Calculated properties

Compound, Space group, Functional, Atomic volume [Å³/atom]
Ca7BeMo8O32, P1, r²SCAN, 12.9
orthorhombic Cu2CaSi, Pnma, r²SCAN, 16.6